Simulation summary

isolated Cu adatom on W(110) whose top layer contains Ir at a fraction of 1/4; transition-state theory on r2SCAN+rVV10 (remark: not checked against measurements; the added element's arrangement is assumed); single-path hopping rate in the most favourable direction at 25 °C 140000 s⁻¹; single-path hopping rate in the most favourable direction at 100 °C 3.7e+06 s⁻¹; single-path hopping rate in the most favourable direction at 250 °C 1.6e+08 s⁻¹; single-path hopping rate in the most favourable direction at 400 °C 1.2e+09 s⁻¹
single Cu adatom on one layer of pseudomorphic Mo on Ru(0001); transition-state theory on PBEsol with r2SCAN+rVV10's prefactor (remark: not checked against measurements; the added element's arrangement is assumed; only a scale, as the barrier is under 3 kT); single-path hopping rate in the most favourable direction at 100 °C 1.1e+11 s⁻¹; single-path hopping rate in the most favourable direction at 250 °C 2.5e+11 s⁻¹; single-path hopping rate in the most favourable direction at 400 °C 3.8e+11 s⁻¹
Mo self-adatom on Mo(110) with 25 at.% Co in the outermost layer; transition-state theory on r2SCAN+rVV10 with PBEsol's prefactor (remark: not checked against measurements; the added element's arrangement is assumed); single-path hopping rate in the most favourable direction at 25 °C 0.12 s⁻¹; single-path hopping rate in the most favourable direction at 100 °C 60 s⁻¹; single-path hopping rate in the most favourable direction at 250 °C 70000 s⁻¹; single-path hopping rate in the most favourable direction at 400 °C 3.5e+06 s⁻¹
one Cu adatom on surface-alloyed Ta(110) (top-layer atomic ratio Cu:Ta = 1:3); transition-state theory on PBEsol with r2SCAN+rVV10's prefactor (remark: not checked against measurements; the added element's arrangement is assumed); single-path hopping rate in the most favourable direction at 25 °C 2900 s⁻¹; single-path hopping rate in the most favourable direction at 100 °C 180000 s⁻¹; single-path hopping rate in the most favourable direction at 250 °C 2.1e+07 s⁻¹; single-path hopping rate in the most favourable direction at 400 °C 2.8e+08 s⁻¹
lone Rh adatom on Rh(111) capped with one pseudomorphic Ir monolayer; transition-state theory on RPBE with PBEsol's prefactor (remark: not checked against measurements; the added element's arrangement is assumed); single-path hopping rate in the most favourable direction at 25 °C 4.9e+08 s⁻¹; single-path hopping rate in the most favourable direction at 100 °C 2.7e+09 s⁻¹; single-path hopping rate in the most favourable direction at 250 °C 1.8e+10 s⁻¹; single-path hopping rate in the most favourable direction at 400 °C 5.4e+10 s⁻¹
a single Pd adatom on bare TiN(100); transition-state theory on r2SCAN+rVV10 (remark: this method missed its lab check on barriers; the program warned about an electronic state); single-path hopping rate in the most favourable direction at 25 °C 2e+08 s⁻¹; single-path hopping rate in the most favourable direction at 100 °C 9.7e+08 s⁻¹; single-path hopping rate in the most favourable direction at 250 °C 6e+09 s⁻¹; single-path hopping rate in the most favourable direction at 400 °C 1.7e+10 s⁻¹
Ti monomer on Ir(111); transition-state theory on RPBE with r2SCAN+rVV10's prefactor (remark: the same calculation in r2SCAN+rVV10 missed its lab check on barriers); single-path hopping rate in the most favourable direction at 25 °C 720000 s⁻¹; single-path hopping rate in the most favourable direction at 100 °C 1.6e+07 s⁻¹; single-path hopping rate in the most favourable direction at 250 °C 5.5e+08 s⁻¹; single-path hopping rate in the most favourable direction at 400 °C 3.9e+09 s⁻¹
one Au atom adsorbed on the Cu(111) slab with an applied equibiaxial tensile strain of 1.5%; transition-state theory on r2SCAN+rVV10 (remark: not checked against measurements; only a scale, as the barrier is under 3 kT); single-path hopping rate in the most favourable direction at 25 °C 7.9e+10 s⁻¹; single-path hopping rate in the most favourable direction at 100 °C 1.4e+11 s⁻¹; single-path hopping rate in the most favourable direction at 250 °C 2.6e+11 s⁻¹; single-path hopping rate in the most favourable direction at 400 °C 3.6e+11 s⁻¹
isolated Cu adatom on strained Ti(0001) (in-plane εxx = εyy = −1.5%); transition-state theory on PBEsol (remark: not checked against measurements; the program warned about an electronic state; only a scale, as the barrier is under 3 kT); single-path hopping rate in the most favourable direction at 25 °C 7e+11 s⁻¹; single-path hopping rate in the most favourable direction at 100 °C 8.8e+11 s⁻¹; single-path hopping rate in the most favourable direction at 250 °C 1.1e+12 s⁻¹; single-path hopping rate in the most favourable direction at 400 °C 1.3e+12 s⁻¹
single H atom adsorbed on the pristine β-Si3N4(0001) surface; transition-state theory on PBEsol with r2SCAN+rVV10's prefactor (remark: the same calculation in r2SCAN+rVV10 missed its lab check on barriers; the surface is metastable, as it has a lower form); single-path hopping rate in the most favourable direction at 25 °C 1.2e-21 s⁻¹; single-path hopping rate in the most favourable direction at 100 °C 8.7e-15 s⁻¹; single-path hopping rate in the most favourable direction at 250 °C 5.9e-07 s⁻¹; single-path hopping rate in the most favourable direction at 400 °C 0.014 s⁻¹
a single Au adatom on Au(111) under 1.5% of biaxial tension; transition-state theory on PBEsol with r2SCAN+rVV10's prefactor (remark: not checked against measurements; only a scale, as the barrier is under 3 kT); single-path hopping rate in the most favourable direction at 400 °C 1.1e+11 s⁻¹
Fe monomer on Ag(111); transition-state theory on PBEsol with r2SCAN+rVV10's prefactor (remark: the same calculation in r2SCAN+rVV10 missed its lab check on barriers); single-path hopping rate in the most favourable direction at 25 °C 8.8e+10 s⁻¹